Within r2SCAN+rVV10, a shorted capacitor of tetragonal (P4mm) PbTiO3 (001) on SrO-ended SrRuO3(001) and under Au(001) (17 cation planes thick, ending in TiO2, cubic perovskite SrRuO3 and fcc Au strained to fit the film, abrupt single-domain model, polarized away from the top interface, reached by spontaneous reversal from the opposite polarity, planes counted from the interface that the polarization points away from) (remark: not checked against measurements; the top electrode is strained by up to 5.7%) is found to have a mean net Bader charge on the cations of cation layer 1 of 2.26 e, a mean net Bader charge on the cations of cation layer 2 of 1.44 e, a mean net Bader charge on the cations of cation layer 3 of 2.32 e, a mean net Bader charge on the cations of cation layer 4 of 1.43 e, a mean net Bader charge on the cations of cation layer 5 of 2.32 e and a mean net Bader charge on the cations of cation layer 6 of 1.44 e.

Within r2SCAN+rVV10, the reaction N2H4(g) + C2H5* → N2H3* + C2H6(g) (exchange with a surface group; the molecule's H atom bonds to the surface group's C atom, and the rest of the molecule stays on the surface) at a surface Al atom on otherwise hydrogen-covered AlN(0001) surface (H on three top atoms in four, a neighbouring Al bears H, 1.00 nm² cell) (remark: its k-points omit Γ, so the gap may be too wide; the surface rearranged as it relaxed) is found to have an E_LUMO of the reacted slab vs. vacuum (any gas-phase product removed) of -3.00 eV.

Within HSE06 on r2SCAN geometries, an In atom (bonded to 5 O at 2.09 to 2.16 Å) (the lower in coupling of 2 such) in amorphous In-Zn oxide (In:Zn = 5:1) (defect-free, quenched sample 4) (remark: such values missed their lab check, which had only other elements; a learned potential made the glass) is found to have a ¹¹⁵In NQCC (C_Q) of -198 MHz.

Within transition-state theory with Eckart tunneling on ωB97M-V//ωB97X-D3(BJ), the gas-phase abstraction pathway from Zn(CH3)2 + NH2 to Zn(CH2)(CH3) + NH3 is found to have a log10 of the bimolecular rate constant in cm³/(molecule·s) at 100 °C (high-pressure limit) of -16.6, a log10 of the bimolecular rate constant in cm³/(molecule·s) at 200 °C (high-pressure limit) of -15.8, a log10 of the bimolecular rate constant in cm³/(molecule·s) at 300 °C (high-pressure limit) of -15.3 and a log10 of the bimolecular rate constant in cm³/(molecule·s) at 400 °C (high-pressure limit) of -14.8.

Within transition-state theory on RPBE with PBEsol's prefactor, a single Ir adatom on 3% biaxially tensile-strained Ti(0001) (remark: not checked against measurements; the prefactor is assumed, and may be tenfold off) is found to have a site-exchange rate per path with a top-layer atom, 25 °C of 3.4e-10 s⁻¹, a site-exchange rate per path with a top-layer atom, 100 °C of 8.3e-06 s⁻¹ and a site-exchange rate per path with a top-layer atom, 250 °C of 0.84 s⁻¹.

the gas-phase reaction SnClF + HF → SnF2 + HCl was studied in transition-state theory with Eckart tunneling on CCSD(T)//ωB97X-D3(BJ) (remark: the same calculation in ωB97M-V missed its lab check on rates; overstated, as the saddle lies below the reactants; its basis overbinds saddles with such heavy atoms, so the barrier is probably too low), where its log10 of the bimolecular rate constant in cm³/(molecule·s) at 100 °C (high-pressure limit) equals -13.2, its log10 of the bimolecular rate constant in cm³/(molecule·s) at 200 °C (high-pressure limit) equals -13.1, its log10 of the bimolecular rate constant in cm³/(molecule·s) at 300 °C (high-pressure limit) equals -13.1 and its log10 of the bimolecular rate constant in cm³/(molecule·s) at 400 °C (high-pressure limit) equals -13.0.

the transition state of the gas-phase ligand exchange Ti(N(CH3)2)4 + SiH(CH3)3 → TiH(N(CH3)2)3 + Si(CH3)3(N(CH3)2) (reaction path with spin multiplicity 1) was studied in ωB97X-D3(BJ), where its imag. freq. (abs. value) equals 49 cm^-1, its length of the additional Ti-Si bond between the two reactants equals 2.94 Å, its Mayer bond order of the additional Ti–Si bond between the two reactants equals 0.15 and its overall charge on the first reactant's atoms by Hirshfeld (stockholder) partitioning equals 0.11 e.

Within optB88-vdW//rev-vdW-DF2, the reaction CCHCHO* → CHCHC* + O* on Pt(111) (remark: not checked against measurements) is found to have a reaction energy at infinite separation of the adsorbed species of 0.93 eV.

Within rev-vdW-DF2, an ordered monolayer of the carboxylic acid C12H22O2 (R-COOH → RCOO* + H*, R = undec-10-enyl, H* on a surface anion) on bare TiO2(110) in the rutile structure (packing density 2.61 molecules/nm², 1 per supercell) (remark: sensitive to the slab's thickness) is found to have a number of gauche dihedrals in the tail chains of 0 per cell, an average number of bonds formed with the substrate of 2 per molecule and an average distance from the adsorbate's O to the surface Ti atoms it is bonded to of 2.08 Å.

An H atom (neighbours Zn at 1.62 Å (which has 3 O), In at 1.84 Å (4 O); nearest O at 2.44 and 2.70 Å) at an O vacancy with one H 2.9 Å away (charge 0; as H on metal; the missing O was bonded to 3 In; the metals nearest to the vacant site are In at 2.1 Å, In at 2.5 Å, In at 2.6 Å, Ga at 2.7 Å and Ga at 3.1 Å) in amorphous mixed oxide of indium, gallium and zinc in the atomic proportions 2:1:3 was studied in LAK on r2SCAN geometries (remark: not checked against measurements; a learned potential made the glass; the structure isn't a minimum in HSE06; it may ionize in a larger cell; this form is never the stable one in HSE06), where its ¹H isotropic hyperfine coupling constant equals 31.6 MHz, its ¹H hyperfine interaction along the principal axis of weakest coupling equals 29.8 MHz, its principal ¹H hyperfine coupling constant of intermediate magnitude equals 30.1 MHz and its largest-magnitude eigenvalue of the ¹H hyperfine matrix equals 34.8 MHz.

Tc on In's site in bixbyite In2O3 [Ia-3] (on the In site with 6 O neighbours at a mean 2.18 Å, net spin 2 μB at charge +2 and 3 μB at charge +1, in a metastable form at charge +2) was studied in DFT-HSE06, where its configuration-coordinate difference ΔQ between the q = +2 and q = +1 equilibrium geometries equals 1.69 amu^½ Å and its maximum ionic displacement between the +2 and +1 charge states equals 0.14 Å.

Within DFT-r2SCAN, one impact of a neutral 25 eV Xe atom on F-passivated 2×1 Si(100) surface with each dimer atom capped by a single F (incident at 0° to the surface normal, trajectory 1.31 Å and 0.63 Å from two Si atoms at depths of 2.5 Å and 3.9 Å below the top respectively, 0 K slab, snapshot at peak projectile force) (remark: not checked against measurements; one trajectory, not a mean) is found to have a potential energy U, with U = 0 for the slab at rest and the projectile infinitely far away of 10.46 eV.